r2SCAN+rVV10 run on O-decorated V_S near the interface between amorphous HfO2 and monolayer WS2, distance to interface 1 = 1.5 Å, in 1L-WS2 (remark: one site in one model; shallow levels aren't counted) finished: energetically favoured defect charge q throughout the energy gap of single-layer WS2 = 0.00 e